Simulation summary

We ran DFT-PBEsol on the (110) surface of Ca2LaNi (P4mm) (10.0 Å film) and found that its density of states within about 0.2 eV of the Fermi energy is 1.004 states/eV per atom.
We ran optB86b-vdW on a neutral missing Ni atom in Ni2 Pt1 Ru1 Si8 (No. 2) (36-site supercell, all Δμ = 0 relative to the elemental phases) (remark: doubtful: it includes the strain energy of another functional's geometry) and found that its energy of formation is 2.3 eV.
When a neutral missing Si atom in Ga1 Rh2 Si1 Y1 (No. 129) (30 atoms per supercell) is calculated with DFT-PBEsol, the density of states within about 0.4 eV of the Fermi energy is 0.526 states/eV per atom.
When substitutional P on the C site in C1 Mn3 Zn1 (No. 221) (14.3% P substitution) is calculated with DFT (r2SCAN), the density of states within about 0.4 eV of the Fermi energy is 0.600 states/eV per atom, the degree of spin polarisation around E_F is -4.58 %, the net spin magnetic moment per cell is 60.69 Bohr magnetons and the largest local magnetic moment (spin contribution) is 3.051 Bohr magnetons.
We ran r2SCAN+SOC on a (101) slab of Ir3 Si1 (No. 140) (slab thickness = 8.7 Å) (remark: doubtful: it includes the strain energy of another functional's geometry) and found that its surface formation energy is 2.4 J/m^2.
When the (010) surface of Mg2CdZnS4 (Cm) (9.9 Å film) is calculated with HSEsol, the calculated band gap is 3.6 eV.
When a (110) slab of Ca1 Sr5 Zn4 (No. 123) (slab thickness = 8.2 Å) is calculated with DFT (r2SCAN), the work function φ is 2.7 eV.
When Br3 I1 K2 (No. 12) is calculated with DD-r2SCANH, the calculated band gap is 4.5 eV.
We ran DFT (r2SCAN) on La3Ga3Ge (Imm2) and found that its cell parameter a is 4.220 Å, its unit cell dimension b is 4.533 Å and its c-axis lattice parameter is 19.08 Å.
We ran mBEEF on a neutral native Al interstitial in Ag1 Al7 (No. 166) (32 atoms per supercell) and found that its density of states within about 0.4 eV of the Fermi energy is 0.321 states/eV per atom.
When substitutional Pd on the Cu site (site 2 of 4) in Ca3 Cu4 Sr1 (No. 156) (substituted fraction x = 1/16) is calculated with hybrid DFT (HSE06) (remark: doubtful: it includes the strain energy of another functional's geometry), the substitution energy is -1.3 eV.
When Sr substituting for Ba in BaIn4Ga3 (P4/mmm) (1 in 4) is calculated with DFT-PBEsol, the density of states within about 0.4 eV of the Fermi energy is 0.338 states/eV per atom.
When a (100) slab of Ca1 Cl2 Cs2 I2 (No. 139) (slab thickness = 5.4 Å) is calculated with DFT-PBEsol, the ionisation energy is 5.7 eV.
We ran vdW-DF on a neutral missing Cd atom (site 4 of 4) in Cd4 Te5 Zn1 (No. 8) (30-site supercell, all Δμ = 0 relative to the elemental phases) (remark: doubtful: it includes the strain energy of another functional's geometry) and found that its energy of formation is 1.6 eV.
We ran DFT (r2SCAN) on a (10-10) slab of Co1 Ti5 (No. 194) (slab thickness = 9.4 Å) and found that its surface formation energy is 1.8 J/m^2.
When Li3 Na1 O4 (No. 8) is calculated with TASK, the electron effective mass is 1.49 m_e.
We ran rVV10 on Nb substituting for Pt (site 1 of 2) in TiSnPt2S8 (P2/m) (1 in 4) and found that its substitution energy is -1.3 eV.
We ran DFT-PBEsol on Cl1 Cs1 F6 (No. 148) and found that its E_form is -1.3 eV/atom.
We ran DFT-PBEsol on Br2 Cl1 In1 Sr1 (No. 11) and found that its K_0 is 14 GPa.
We ran DFT (r2SCAN) on Mg3Cd5S6Se2 (Cm) and found that its calculated widest band gap in the vicinity of the Fermi level is 1.973 eV and its calculated HOMO-LUMO energy gap ΔE_HL is 1.973 eV.
We ran DFT-PBEsol on Mg1 N1 Zr3 (No. 47) and found that its density of states within about 0.4 eV of the Fermi energy is 0.637 states/eV per atom.
We ran DFT (r2SCAN) on a neutral missing Ni atom (next to 6 Cu, 2 Ni and 4 Sn) in Cu3 Ni3 Sn2 (No. 47) (32 atoms per supercell) and found that its average outward displacement of the defect's nearest neighbors is 0.006 Å and its largest displacement of a host atom is 0.121 Å.
When substitutional Bi on the Sn site in Co1 Sn2 Ta6 (No. 157) (substituted fraction x = 1/6) is calculated with PET-MAD-S 1.6 (machine-learned potential), the substitution energy is 1.1 eV.
We ran DFT (r2SCAN) on a (010) slab of Ag2 Cr1 F8 Ga1 (No. 65) (slab thickness = 7.6 Å) and found that its calculated band gap is 2.5 eV.